DFT results

r2SCANh run on zero-dimensional perovskite Cs4PbBr6 [#167] (remark: the highest polar mode's) finished: ω_TO(Γ) = 103 cm-1